With PBEsol (partly with r2SCAN force constants) + T-matrix and Boltzmann transport, we obtain for Ni on Al's site in wurtzite AlN (P63mc) (neutral, 3 unpaired electrons, averaged over directions) (remark: the same calculation in r2SCAN missed its lab check; leaves out scattering by the defect's spin or reorientation) a threshold defect concentration (lowering the lattice thermal conductivity at 300 K by 10%) of 6.8e+18 cm⁻³ and a threshold defect concentration (lowering the lattice thermal conductivity at 300 K by 50%) of 1.1e+20 cm⁻³.
With HSE06 (partly with r2SCAN force constants) + T-matrix and Boltzmann transport, we obtain for Na on C's site in C (Fd-3m) (charge +1, 2 unpaired electrons, no free-carrier scattering) (remark: the same calculation in r2SCAN missed its lab check on dopants that give free carriers; leaves out scattering by the defect's spin or reorientation; rough, as its spin state depends on the k-points) a threshold defect concentration (lowering the lattice thermal conductivity at 300 K by 10%) of 1.5e+18 cm⁻³ and a threshold defect concentration (lowering the lattice thermal conductivity at 300 K by 50%) of 2.1e+19 cm⁻³.
With r2SCAN + T-matrix and Boltzmann transport, we obtain for substitutional W (W_Si) in diamond cubic elemental silicon (neutral, 2 unpaired electrons) (remark: this method missed its lab check; leaves out scattering by the defect's spin or reorientation) a threshold defect concentration (lowering the lattice thermal conductivity at 300 K by 10%) of 1.6e+18 cm⁻³ and a threshold defect concentration (lowering the lattice thermal conductivity at 300 K by 50%) of 3.8e+19 cm⁻³.
With HSE06 (partly with r2SCAN force constants) + T-matrix and Boltzmann transport, we obtain for Si at an interstitial site (Si_i) in ZB gallium(III) arsenide (charge +2, no free-carrier scattering) (remark: the same calculation in r2SCAN missed its lab check on dopants that give free carriers; the defect's scattering is probably a little low; from a small supercell, whose images affect the defect strongly) a threshold defect concentration (lowering the lattice thermal conductivity at 300 K by 10%) of 1.2e+19 cm⁻³ and a threshold defect concentration (lowering the lattice thermal conductivity at 300 K by 50%) of 2.6e+20 cm⁻³.
Calculations on P at an interstitial site (P_i) in boron nitride (BN) (F-43m) (charge +1, no free-carrier scattering) with HSE06 (partly with r2SCAN force constants) + T-matrix and Boltzmann transport (remark: the same calculation in r2SCAN missed its lab check on dopants that give free carriers; the defect's scattering is probably a little low) yield a threshold defect concentration (lowering the lattice thermal conductivity at 300 K by 10%) of 2.3e+18 cm⁻³ and a threshold defect concentration (lowering the lattice thermal conductivity at 300 K by 50%) of 3e+19 cm⁻³.
With HSE06 (partly with r2SCAN force constants) + T-matrix and Boltzmann transport, we obtain for substitutional F on the C site (F_C) in 4H-carborundum (4H polytype, hexagonal (h) C site, charge +3, no free-carrier scattering, averaged over directions) (remark: the same calculation in r2SCAN missed its lab check on dopants that give free carriers; the defect's scattering is probably a little low; rough, as a distortion around the defect is nearly unstable) a threshold defect concentration (lowering the lattice thermal conductivity at 300 K by 10%) of 2.2e+18 cm⁻³ and a threshold defect concentration (lowering the lattice thermal conductivity at 300 K by 50%) of 5.7e+19 cm⁻³.
With HSE06 (partly with r2SCAN force constants) + T-matrix and Boltzmann transport, we obtain for Ge on B's site in cubic BAs (F-43m) (charge +1, no free-carrier scattering) (remark: the same calculation in r2SCAN missed its lab check on dopants that give free carriers; from a small supercell, whose images affect the defect strongly) a threshold defect concentration (lowering the lattice thermal conductivity at 300 K by 10%) of 5.8e+17 cm⁻³ and a threshold defect concentration (lowering the lattice thermal conductivity at 300 K by 50%) of 6.7e+18 cm⁻³.
With r2SCAN + T-matrix and Boltzmann transport, we obtain for C at an interstitial site (C_i) in alpha-aluminium oxide (charge +4, no free-carrier scattering, averaged over directions) (remark: this method missed its lab check on dopants that give free carriers; the defect's scattering is probably a little low) a threshold defect concentration (lowering the lattice thermal conductivity at 300 K by 10%) of 2.5e+19 cm⁻³ and a threshold defect concentration (lowering the lattice thermal conductivity at 300 K by 50%) of 4.6e+20 cm⁻³.
With r2SCAN + T-matrix and Boltzmann transport, we obtain for substitutional O on the N site (O_N) in beta-trisilicon tetranitride (2c (on the threefold axis) N site, charge +1, no free-carrier scattering, averaged over directions) (remark: this method missed its lab check on dopants that give free carriers; the defect's scattering is probably a little low; this method makes the pure crystal's conductivity far too high; a defect's relative effect may be much too large) a threshold defect concentration (lowering the lattice thermal conductivity at 300 K by 10%) of 1.2e+20 cm⁻³.
Calculations on substitutional Hf on the In site (Hf_In) in IGZO (ZnInGaO4) (R3m) (ordered model, charge +1, no free-carrier scattering, averaged over directions) with r2SCAN + T-matrix and Boltzmann transport (remark: this method missed its lab check on dopants that give free carriers; the defect's scattering is probably a little low; the real, disordered material conducts heat much less well) yield a threshold defect concentration (lowering the lattice thermal conductivity at 300 K by 10%) of 7.4e+19 cm⁻³.
Calculations on substitutional Te (Te_Ge) in diamond-cubic germanium (charge +2, no free-carrier scattering) with r2SCAN + T-matrix and Boltzmann transport (remark: this method missed its lab check on dopants that give free carriers) yield a threshold defect concentration (lowering the lattice thermal conductivity at 300 K by 10%) of 2.2e+19 cm⁻³ and a threshold defect concentration (lowering the lattice thermal conductivity at 300 K by 50%) of 3.8e+20 cm⁻³.
With PBEsol (partly with r2SCAN force constants) + T-matrix and Boltzmann transport, we obtain for substitutional P on the Si site (P_Si) in zinc-blende Ge0.5Si0.5 (ordered model, charge +1, no free-carrier scattering) (remark: the same calculation in r2SCAN missed its lab check on dopants that give free carriers; the real, disordered material conducts heat much less well) a threshold defect concentration (lowering the lattice thermal conductivity at 300 K by 10%) of 1.2e+20 cm⁻³.
Calculations on substitutional Cl on the As site (Cl_As) in B3 aluminium arsenide (charge +2, no free-carrier scattering) with PBEsol (partly with r2SCAN force constants) + T-matrix and Boltzmann transport (remark: the same calculation in r2SCAN missed its lab check on dopants that give free carriers; the defect's scattering is probably a little low; rough, as an atom is too loosely held to be harmonic) yield a threshold defect concentration (lowering the lattice thermal conductivity at 300 K by 10%) of 1.4e+18 cm⁻³ and a threshold defect concentration (lowering the lattice thermal conductivity at 300 K by 50%) of 2.5e+19 cm⁻³.
With r2SCAN + T-matrix and Boltzmann transport, we obtain for Ti on Ga's site in zinc-blende GaP (F-43m) (charge +1, no free-carrier scattering) (remark: this method missed its lab check on dopants that give free carriers; the defect's scattering is probably a little low) a threshold defect concentration (lowering the lattice thermal conductivity at 300 K by 10%) of 6.6e+18 cm⁻³ and a threshold defect concentration (lowering the lattice thermal conductivity at 300 K by 50%) of 9e+19 cm⁻³.
With HSE06 (partly with r2SCAN force constants) + T-matrix and Boltzmann transport, we obtain for zirconium vacancies in monoclinic zirconium oxide (charge -4, no free-carrier scattering, averaged over directions) (remark: the same calculation in r2SCAN missed its lab check on dopants that give free carriers; the defect's scattering is probably a little low; the change in the bonds probably reaches beyond the atoms calculated; the host's anharmonic force constants fit less well than usual; a lower structure may have been missed; this charge state may not be the stable one) a threshold defect concentration (lowering the lattice thermal conductivity at 300 K by 10%) of 1.5e+19 cm⁻³ and a threshold defect concentration (lowering the lattice thermal conductivity at 300 K by 50%) of 2.2e+20 cm⁻³.
With HSE06 (partly with r2SCAN force constants) + T-matrix and Boltzmann transport, we obtain for substitutional C on the In site (C_In) in zinc-blende indium(III) arsenide (F-43m) (charge +1, no free-carrier scattering) (remark: the same calculation in r2SCAN missed its lab check on dopants that give free carriers; the defect's scattering is probably a little low; from a small supercell, whose images affect the defect strongly) a threshold defect concentration (lowering the lattice thermal conductivity at 300 K by 10%) of 1.2e+19 cm⁻³ and a threshold defect concentration (lowering the lattice thermal conductivity at 300 K by 50%) of 1.9e+20 cm⁻³.
With PBEsol (partly with r2SCAN force constants) + T-matrix and Boltzmann transport, we obtain for Nb on Ga's site in wurtzite GaN (P63mc) (charge +2, no free-carrier scattering, averaged over directions) (remark: the same calculation in r2SCAN missed its lab check on dopants that give free carriers; the defect's scattering is probably a little low; from a small supercell, whose images affect the defect strongly) a threshold defect concentration (lowering the lattice thermal conductivity at 300 K by 10%) of 1.5e+19 cm⁻³ and a threshold defect concentration (lowering the lattice thermal conductivity at 300 K by 50%) of 2.2e+20 cm⁻³.
Calculations on Fe at an interstitial site (Fe_i) in monoclinic gallia (charge +1, 3 unpaired electrons, no free-carrier scattering, averaged over directions) with HSE06 (partly with r2SCAN force constants) + T-matrix and Boltzmann transport (remark: the same calculation in r2SCAN missed its lab check on dopants that give free carriers; the defect's scattering is probably a little low; leaves out scattering by the defect's spin or reorientation; rough, as an atom is too loosely held to be harmonic) yield a threshold defect concentration (lowering the lattice thermal conductivity at 300 K by 10%) of 2.7e+19 cm⁻³ and a threshold defect concentration (lowering the lattice thermal conductivity at 300 K by 50%) of 5.2e+20 cm⁻³.
With PBEsol (partly with r2SCAN force constants) + T-matrix and Boltzmann transport, we obtain for substitutional F on the P site (F_P) in cubic boron monophosphide (charge +1, 1 unpaired electron, F relaxed off the site, no free-carrier scattering) (remark: the same calculation in r2SCAN missed its lab check on dopants that give free carriers; leaves out scattering by the defect's spin or reorientation; from a small supercell, whose images affect the defect strongly) a threshold defect concentration (lowering the lattice thermal conductivity at 300 K by 10%) of 1.2e+18 cm⁻³ and a threshold defect concentration (lowering the lattice thermal conductivity at 300 K by 50%) of 2.1e+19 cm⁻³.